## LaCo₂AsN (Cmcm)
r2SCAN meta-GGA results
remark: metallic, and in good metals electrons carry most of the heat
B/G: 1.83
longitudinal sound velocity: 5.53 km/s
transverse speed of sound: 3.11 km/s
Debye-averaged speed of sound: 3.46 km/s
Debye temperature θD: 421 K
κL,min: 1.1 W/(m·K)

## Cu6ScO8 (Fm-3m)
r2SCAN meta-GGA results
B/G: 3.56
longitudinal sound velocity: 6.53 km/s
transverse speed of sound: 2.95 km/s
Debye-averaged speed of sound: 3.33 km/s
Debye temperature θD: 427 K
κL,min: 1.3 W/(m·K)